Simulation summary

Q: What does r²SCAN+rVV10 give for Pb(111) on AlF3(01−12) (rhombohedral trifluoride structure) (remark: this method failed a lab check: a work of adhesion's change between two substrates)?
A: The work of separation is 0.230 J/m², the work of adhesion (at most twice the metal's surface energy) is 0.234 J/m² and the contact angle is 120 degrees.

Task: estimate the r²SCAN+rVV10 result for tetragonal Cr$_5$B$_3$(001) covered by rhombohedral Bi(0001).
Answer: work of separation 2.41 J/m², shortest distance across 2.61 Å and contact potential -0.305 eV

Task: estimate the r²SCAN+rVV10 result for I4/mmm VNi3(101) on R-3m KBiS2(10-14) (remark: this method failed a lab check: work of separation).
Answer: work of separation 2.87 J/m²

Q: What does r²SCAN+rVV10 give for cubic ZnS(100) covered by tetragonal Cu$_2$CdSnS$_4$(001)?
A: The work of separation is 1.28 J/m², the shortest distance across is 2.25 Å and the interface dipole is -0.674 eV.

Q: What does r²SCAN+rVV10 give for tetragonal CdZnTe$_2$(100) [zincblende (110)] covered by cubic CoAl$_2$O$_4$(110)?
A: The work of separation is 0.563 J/m², the shortest distance across is 1.91 Å and the interface dipole is -0.560 eV.

Task: estimate the r²SCAN+rVV10 result for Pnnm CaCl2(100) on I4/mmm Ca4Bi2O(001).
Answer: work of separation 0.477 J/m², shortest distance across 2.64 Å and interface dipole 1.47 eV

Task: estimate the r²SCAN+rVV10 result for hexagonal Ru(10$\bar{1}$1) covered by cubic ZrIr$_3$(111), coincidence cell 2.
Answer: work of separation 5.70 J/m², shortest distance across 2.53 Å and contact potential -0.218 eV

Task: estimate the r²SCAN+rVV10 result for P6/mmm YSi2(10-10) on Fm-3m YP(100).
Answer: work of separation 1.06 J/m², shortest distance across 2.85 Å and contact potential 0.493 eV